First-principles data

With r2SCAN+U, we obtain for Cs3MoO4 [P21/m] a ρ of 4.69 g/cm^3 and an E_compound − E_competing phases of 10 meV per atom.
Calculations on CsAu5Ga8 [No. 65] with r2SCAN+rVV10 yield a ρ of 9.38 g/cm^3, an E_compound − E_competing phases of 38 meV per atom, a cohesive energy of 3.37 eV per atom and a DOS at the Fermi level of 0.30 per eV per atom.
Calculations on Mg3WN4 [No. 31] with r2SCAN yield a ρ of 5.05 g/cm^3, an E_compound − E_competing phases of -153 meV per atom and a cohesive energy of 5.11 eV per atom.
With r2SCAN, we obtain for Sc15Ru20In4Ga [No. 1] a ρ of 8.25 g/cm^3, an E_compound − E_competing phases of 16 meV per atom, a cohesive energy of 5.45 eV per atom and a DOS at the Fermi level of 0.61 per eV per atom.
With r2SCAN, we obtain for Na2PrIO6 [No. 14] a ρ of 5.09 g/cm^3 and an E_compound − E_competing phases of 3 meV per atom.
Calculations on LiBa2AlS4 [P21/m] with r2SCAN yield a ρ of 3.63 g/cm^3, an E_compound − E_competing phases of -17 meV per atom and a cohesive energy of 4.62 eV per atom.
With r2SCAN, we obtain for L21 Ru2VGa a ρ of 10.06 g/cm^3, an E_compound − E_competing phases of -146 meV per atom, a cohesive energy of 5.57 eV per atom and a DOS at the Fermi level of 0.13 per eV per atom.
With r2SCAN+rVV10, we obtain for RbGaSb4 [No. 62] a ρ of 5.27 g/cm^3, an E_compound − E_competing phases of -47 meV per atom and a cohesive energy of 2.82 eV per atom.
Calculations on AgGa2AsS2 [No. 58] with r2SCAN yield a ρ of 4.79 g/cm^3, an E_compound − E_competing phases of 33 meV per atom and a cohesive energy of 3.43 eV per atom.
With r2SCAN+rVV10, we obtain for RbSb3Se5 [P21/c] a ρ of 5.19 g/cm^3, an E_compound − E_competing phases of -2 meV per atom and a cohesive energy of 3.06 eV per atom.
With r2SCAN+rVV10, we obtain for CuHgZn [No. 74] a ρ of 12.04 g/cm^3, an E_compound − E_competing phases of 101 meV per atom, a cohesive energy of 2.16 eV per atom and a DOS at the Fermi level of 0.22 per eV per atom.
With r2SCAN+U, we obtain for BiMnHfO5 [Pbam] a ρ of 8.25 g/cm^3 and an E_compound − E_competing phases of 80 meV per atom.